Mg₆SnO₈ [Fm-3m], Cu_Mg, 1 in 24
functional: DFT-r2SCAN
net spin moment of the cell: 1 μB
largest spin moment on one atom: 0.692 μB

Fe3PtPdNi7 [Pmm2], neutral Pt vacancy, 48-atom cell, from the pure elements
functional: BEEF-vdW
remark: doubtful: it includes the strain energy of another functional's geometry
formation energy: 1.73 eV

NiCu₃ [C2/m], V_Cu⁰ (site 1 of 3), 32-atom cell
functional: DFT-PBEsol
remark: doubtful: the average over energy may be far from the value at the Fermi level itself, and can even change the other way
density of states within about 0.4 eV of the Fermi level: 0.629 states/eV per atom

Fe₆SiSn₂ [P-62m]
functional: WC
density of states within about 0.4 eV of the Fermi level: 0.863 states/eV per atom
spin polarisation near the Fermi level: -70.49 %
largest spin moment on one atom: 2.260 μB

HfSeTe [P-3m1]
functional: vdW-DF2
density of states within about 0.2 eV of the Fermi level: 0.130 states/eV per atom

LaPSe [Pnma]
functional: HISS+SOC
computed band gap: 0.56 eV

InGeS3 [P-31m]
functional: r2SCAN+D3(BJ)
mean electron effective mass: 0.20 m_e

FePt2Ni8 [C2/m], (100) surface, 6.2 Å film
functional: DFT-r2SCAN
surface energy: 2.33 J/m2